- Y₂IrNi(010) surface (Amm2, no. 38), 5.8 Å thick film: hybrid DFT (HSE06) vacuum work function 3.61 eV